At the DFT (r2SCAN) level, Mn2Ca3Tl4S7 (P3m1, no. 156) shows a density of 5.05 g/cm³, an energy above competing phases of 24 meV/atom and a cohesive energy of 3.95 eV/atom.